Task: estimate the r2SCAN+rVV10 result for the etch step *RuO2 + *Cl → RuO2Cl(g) (the Ru is an adatom, and takes Cl from the terrace) on Cl-covered Ru(0001) (1.0 Cl atoms per nm² on the terrace) (simulation cell with a 1.01 nm² cross-section parallel to the surface) (remark: not checked against measurements; a structure isn't fully relaxed).
Answer: Ea from the initial state of the path 1.09 eV and reverse activation energy from the adsorbed products 0.10 eV

Q: What does DD-r2SCAN give for the complex formed by P substituting for C and F substituting for C (P_C–F_C) in 4H-silicon carbide (charge-state-specific ground-state geometry) (remark: not checked against measurements)?
A: The relaxation volume ΔV_rel of the 0 charge state is 17.1 Å³, the formation energy sensitivity to equibiaxial tensile strain in the (001) plane for the defect with charge 0, ∂E_form/∂ε is -173 meV/%, the rate of change of the formation energy with uniaxial-stress tensile strain along [100], q = 0, lowest value over orientations is -185 meV/% and the dE_f/dε for uniaxial stress ∥ [100] (ε > 0 in tension, q = 0, max. over orientations) is 5 meV/%.

Task: estimate the r2SCAN+rVV10 result for the reaction OH* + Si(nBu)(OH)3 → C4H11O3Si* + H2O (Si(nBu)(OH)3 = butyltrihydroxysilane) on methyl-functionalized amorphous SiO2 (model of SiOCH) with 2.8 Si-CH3/nm² and 1.4 OH/nm² (cell footprint 1.45 nm²) (remark: one patch of a glass that a learned potential made; the slab may have a lower form).
Answer: newly formed Si-O bond length in the product 1.60 Å

Task: estimate the DFT-r2SCAN result for Si on Hf's site next to Sn on Hf's site in monoclinic HfO2 (space group P21/c) (charge -2, C1 symmetry, local vibrational mode: the 2nd highest of 3) (remark: the structure may be metastable in r2SCAN).
Answer: fraction of the mode's kinetic energy on one O atom 1.65 Å from the defect Si atom 0.38, fraction of the mode's kinetic energy localized on the defect's Si atom 0.26 and fraction of the mode's kinetic energy on one O atom 1.67 Å from the defect Si atom 0.23

Q: What does B2GP-PLYP-D3(BJ)//ωB97X-D3(BJ) give for gaseous Ta(NtBu)(OH) (name: (tert-butylimido)(hydroxo)tantalum) (remark: not checked against measurements; spin-contaminated)?
A: The electron affinity at the fixed neutral geometry is 0.56 eV.

Task: estimate the ωB97X-D3(BJ) result for gaseous Br2⁺ (doublet, cation of: bromine).
Answer: E_ZPE 0.025 eV and harmonic frequency ωe 404 cm⁻¹

Task: estimate the scalar-relativistic CCSD(T) result for a free pair of neutral bromine and strontium atoms (collision: head-on, energy: CM frame, electronic state: lowest found) (remark: not checked against measurements).
Answer: minimum internuclear distance at a collision energy of 1 eV 2.039 Å, minimum internuclear distance at a collision energy of 3 eV 1.950 Å, minimum internuclear distance at a collision energy of 10 eV 1.757 Å, minimum internuclear distance at a collision energy of 30 eV 1.495 Å, minimum internuclear distance at a collision energy of 100 eV 1.159 Å and minimum internuclear distance at a collision energy of 300 eV 0.876 Å

Q: What does PBEsol ΔSCF on r2SCAN+rVV10 geometries give for a C atom (in CH4Al; bonded to 3 H and Al) of reacted AlMe (turned into CH4Al (with H from the slab, on O)) on (0001)-oriented α-Al2O3 with its surface hydroxylated to 15.3 bridging OH per nm² (0.73 nm⁻² coverage) (remark: its lab check passed, but had no case like this; other products may be lower)?
A: The C 1s core-level binding energy (CLBE, from the surface's pre-adsorption vacuum level, aligned to one measured peak) is 287.80 eV.

Task: estimate the LAK + Boltzmann transport result for D513 Cu2Al3(11-20) roughened by a half-monolayer strip of its own atoms between two straight steps (step separation ~14.2 Å, 142 Å² surface supercell) (remark: the same calculation in r2SCAN missed its lab check on pure metals).
Answer: diffuse scattering fraction 1 - p (0 for specular scattering) 0.620, surface-scattering contribution to the resistivity–thickness product per surface, thick-film limit, averaged over current directions 17.63 μΩ cm nm, thickness times the resistivity added by one surface of a thick film, for [0001] current running along the steps 21.30 μΩ cm nm and thick-film resistivity increase times thickness per surface for current along [1-100], perpendicular to the steps 13.92 μΩ cm nm

Task: estimate the r2SCAN+rVV10//rev-vdW-DF2 result for the reaction W(CO)* → W* + CO* on W(110) (remark: this method puts whole depositions too far uphill).
Answer: energy change of the surface reaction, each species adsorbed on its own 0.00 eV

Task: estimate the LC-ωPBE-D3(BJ)/SMD//B3LYP-D4 result for aqueous-phase scission of the gallium–phosphorus bond in GaCl2(H2O)-PH2 (a molecular model for GaP) by the OH⁻ ion (hydrolysis reaction, 3 additional explicit waters, etchant concentration 1 mol/L) (remark: this method missed its lab check; includes the metal's uptake of water; the metal may hold too few waters).
Answer: Gibbs free energy of the reactant complex relative to the separated reactants at 25 °C -62.4 kJ mol⁻¹, free-energy barrier from the separated reactants for Ga–O bond formation and Ga–P bond cleavage with hydrogen transfer at 25 °C 49.6 kJ mol⁻¹ and G(product complex) − G(separated reactants) at 25 °C -67.7 kJ mol⁻¹

Q: What does harmonic transition-state theory on optB88-vdW//rev-vdW-DF2 give for the reaction SiBr2CH3* → SiBrCH3* + Br* on Mo(110) (remark: the same calculation in rev-vdW-DF2 missed its lab check on barriers; a reactant or product has no intact minimum; further bonds break past the saddle)?
A: The log10 k_fwd (s⁻¹) at 200 °C is 11.1, the log10 k_fwd (s⁻¹) at 300 °C is 11.3 and the log10 k_fwd (s⁻¹) at 400 °C is 11.5.